First-principles data

compound, space group, system, functional, remark, substitution energy [eV]
wurtzite CdS, -, "substitutional tin impurity at the cadmium site (Sn_Cd), sublattice concentration 1/24", r2SCAN+D3(BJ)-ATM, -, 1.61
La2Sn2O7, Fd-3m, "H substituting for O (next to 4 La), 1 in 28", r2SCAN, -, 6.47
VGa3, I4/mmm, "substitutional mercury impurity at the gallium site (Hg_Ga) (site 2 of 2), sublattice concentration 1/27", LDA, doubtful: it includes the strain energy of another functional's geometry, 0.84
Hf2Fe2Zn, P4/mbm, "substitutional manganese impurity at the iron site (Mn_Fe), sublattice concentration 1/12", HSE06, doubtful: it includes the strain energy of another functional's geometry, 0.85
A15 Nb3Sn, -, "substitutional germanium impurity at the niobium site (Ge_Nb), sublattice concentration 1/24", r2SCAN+rVV10, -, 0.16
InAlB4N6, P3m1, "substitutional lead impurity at the aluminum site (Pb_Al), sublattice concentration 1/4", PET-OMat-S (machine-learned potential), -, 8.61
PtIn6, P4/mmm, "substitutional cobalt impurity at the platinum site (Co_Pt), sublattice concentration 1/4", LDA, -, 1.34
AgBC4N4, P-43m, "Te substituting for B, 1 in 4", AM05, doubtful: it includes the strain energy of another functional's geometry, 5.84
Zr2Co, I4/mcm, "substitutional hafnium impurity at the zirconium site (Hf_Zr), sublattice concentration 1/16", PET-OMAD-S (machine-learned potential), -, -0.04
La2PdAu3Ge4, P-4m2, "substitutional gallium impurity at the germanium site (Ga_Ge) (site 2 of 3), sublattice concentration 1/16", r2SCAN, doubtful, -0.52
Hf3Ti2Ge3, P6_3/mcm, "substitutional tin impurity at the germanium site (Sn_Ge), sublattice concentration 1/12", r2SCAN+SOC, doubtful: it includes the strain energy of another functional's geometry, 1.15
Ag3BiSe4, Pmn2_1, "substitutional arsenic impurity at the selenium site (As_Se) (site 1 of 3), sublattice concentration 1/16", r2SCAN+SOC, doubtful: it includes the strain energy of another functional's geometry, 0.92